compound, symmetry, method, result, expt.
Ag5CuSn2, Pmm2, DFT-PBEsol, unit-cell edge length a 4.712 Å; unit cell dimension b 5.822 Å; c 5.099 Å; volumetric mass density 9.974 g/cm³; avg. NN distance rNN 2.865 Å; shortest Ag–neighbor distance in the first coordination shell 2.835 Å, -
pyrite-type nickel disulphide, -, DFT-PBEsol, unit-cell edge length a 5.520 Å; volumetric mass density 4.849 g/cm³; avg. NN distance rNN 2.162 Å; shortest Ni–neighbor distance in the first coordination shell 2.320 Å; maximum distance from Ni to its first-shell neighbors 2.320 Å, "a = 5.687 Å, density = 4.45 g/cm³ (vaesite, calculated from X-ray cell)"
Sr2ZrHfO6 (strontium zirconium hafnium oxide), "Pmm2, #25", DFT-PBE, unit-cell edge length a 4.153 Å; unit cell dimension b 8.309 Å; c 4.195 Å; volumetric mass density 6.205 g/cm³; avg. NN distance rNN 2.188 Å, -
Mo3 S5 Se3 Ta1, "P3m1, #156", r2SCAN+D3(BJ), unit-cell edge length a 3.258 Å; c 25.08 Å; volumetric mass density 6.237 g/cm³; avg. NN distance rNN 2.461 Å; shortest S–neighbor distance in the first coordination shell 2.412 Å; maximum distance from S to its first-shell neighbors 2.456 Å, -